r²SCAN shifted to the HSE06 gap predicts that Pa2N2S (space group P-3m1, no. 164) has a n(E ⊥ c) at 589 nm of 2.93 and a refractive index along the c axis at 589 nm of 2.49.
r²SCAN+rVV10 shifted to the HSE06 gap predicts that CdSnAsP (space group I2_12_12_1, no. 24) has an a-axis refractive index at 589 nm of 4.10, a refractive index nb at 589 nm of 4.05 and a refractive index along the c axis at 589 nm of 4.16.
r²SCAN+rVV10 shifted to the HSE06 gap predicts that AcCd3P3 (space group P6_3/mmc, no. 194) has a n(E ⊥ c) at 589 nm of 3.78 and a refractive index along the c axis at 589 nm of 3.86.
r²SCAN+rVV10 shifted to the HSE06 gap predicts that CuMgCl4 (space group P21/c) has a refractive index at 589 nm approximately along c* of 1.89, a refractive index nb at 589 nm of 1.92 and a refractive index n at 3° from [100] (λ = 589 nm) of 1.98.
r²SCAN+rVV10 shifted to the HSE06 gap gives C20H34N4O8 (space group P-1, no. 2) a refractive index n for 589 nm light polarised at 41° to the c axis of 1.54, a refractive index at 589 nm for light polarized at 33° to b of 1.73 and a refractive index n at 27° from [100] (λ = 589 nm) of 1.74.
r²SCAN+rVV10 shifted to the HSE06 gap predicts that MgZn2Te3 (space group Cc, no. 9) has a refractive index nb at 589 nm of 2.78, a refractive index n at 5° from [100] (λ = 589 nm) of 2.79 and a refractive index at 589 nm approximately along c* of 2.80.
r²SCAN shifted to the HSE06 gap gives Na3Rh3SnO8 (space group R-3m, no. 166) a n(E ⊥ c) at 589 nm of 2.34 and a refractive index along the c axis at 589 nm of 2.01.
r²SCAN shifted to the HSE06 gap gives Ba3MgPu2O9 (space group P-3m1) a n(E ⊥ c) at 589 nm of 2.13 and a refractive index along the c axis at 589 nm of 2.18.
r²SCAN shifted to the HSE06 gap gives Sr2GaPaO6 (space group P2_1/c, no. 14) a refractive index n for 589 nm light polarised at 14° to the c axis of 1.96, a refractive index nb at 589 nm of 1.96 and a refractive index n at 21° from [100] (λ = 589 nm) of 1.97.
r²SCAN+U shifted to the HSE06 gap predicts that Li5Ni3Co2O10 (space group P-1, no. 2) has a refractive index n at 39° from [100] (λ = 589 nm) of 0.16, a refractive index at 589 nm for light polarized at 38° to b of 3.17 and a refractive index n for 589 nm light polarised at 41° to the c axis of 3.35.
r²SCAN+rVV10 shifted to the HSE06 gap gives RbPuGe2Br8 (space group P-1, no. 2) a refractive index n at 40° from [100] (λ = 589 nm) of 1.88, a refractive index n for 589 nm light polarised at 6° to the c axis of 1.94 and a refractive index at 589 nm for light polarized at 41° to b of 2.01.
Experimentally, SeO2 (P42/mbc) has a refractive index of 1.76 (at 589 nm, in the basal plane) and a refractive index of 1.76 (at 589 nm). r²SCAN shifted to the HSE06 gap predicts that SeO2 (space group P4_12_12, no. 92) has a n(E ⊥ c) at 589 nm of 2.17 and a refractive index along the c axis at 589 nm of 2.30.